Computed values

AuCu3-type YIn3 (space group Pm-3m) by GGA-PBEsol → Hill-averaged Poisson ratio 0.291, polycrystalline P-wave velocity 3.697 km/s, polycrystalline transverse sound velocity 2.007 km/s, elastic Debye temperature θD 231.7 K
fluorite cadmium(II) fluoride (space group Fm-3m) by GGA-PBEsol → Hill-averaged Poisson ratio 0.368, polycrystalline P-wave velocity 4.887 km/s, polycrystalline transverse sound velocity 2.232 km/s, elastic Debye temperature θD 317.8 K [experiment: Poisson's ratio 0.36 (fluorite, 295 K, Hill average of single-crystal constants, ultrasonic pulse), longitudinal speed of sound 4.829 km/s (fluorite, 295 K, Hill average of single-crystal constants, ultrasonic pulse), transverse speed of sound 2.26 km/s (fluorite, 295 K, Hill average of single-crystal constants, ultrasonic pulse), Debye temperature 328 K]
TaW3 (space group Cmmm) by GGA-PBEsol → Hill-averaged Poisson ratio 0.304, polycrystalline P-wave velocity 4.974 km/s, polycrystalline transverse sound velocity 2.637 km/s, elastic Debye temperature θD 347.6 K
L12 AuCu3 by GGA-PBEsol → Hill-averaged Poisson ratio 0.353, polycrystalline P-wave velocity 4.461 km/s, polycrystalline transverse sound velocity 2.127 km/s, elastic Debye temperature θD 304.8 K [experiment: Debye temperature 285 K (ordered L1_2, calorimetric)]
zinc blende cadmium(II) telluride by GGA-PBE → Hill-averaged Poisson ratio 0.329, polycrystalline P-wave velocity 3.122 km/s, polycrystalline transverse sound velocity 1.578 km/s, elastic Debye temperature θD 159.6 K [experiment: Poisson's ratio 0.41 (zincblende), longitudinal speed of sound 3.08 km/s, transverse speed of sound 1.7 km/s (zincblende, 300 K), Debye temperature 160 K (zincblende, calorimetric, low-temperature limit)]
rock salt caesium fluoride by GGA-PBEsol → Hill-averaged Poisson ratio 0.315, polycrystalline P-wave velocity 2.917 km/s, polycrystalline transverse sound velocity 1.516 km/s, elastic Debye temperature θD 169.5 K [experiment: Poisson's ratio 0.323 (NaCl structure, polycrystal, 298 K, Voigt-Reuss-Hill average of single-crystal constants, from single-crystal elastic constants), Debye temperature 245 K]
cubic copper zinc phosphide (CuZnP) (space group F-43m) by GGA-PBEsol → Hill-averaged Poisson ratio 0.351, polycrystalline P-wave velocity 5.128 km/s, polycrystalline transverse sound velocity 2.459 km/s, elastic Debye temperature θD 336.8 K
strontiofluorite (strontium difluoride) by GGA-PBEsol → Hill-averaged Poisson ratio 0.299, polycrystalline P-wave velocity 5.256 km/s, polycrystalline transverse sound velocity 2.815 km/s, elastic Debye temperature θD 371.5 K [experiment: Poisson's ratio 0.29 (cubic, 293 K, polycrystal average from single-crystal data), longitudinal speed of sound 5.208 km/s (fluorite, 300 K, Hill average of single-crystal constants, ultrasonic pulse), transverse speed of sound 2.845 km/s (300 K, Hill average of single-crystal elastic constants), Debye temperature 382 K (fluorite, low-temperature limit)]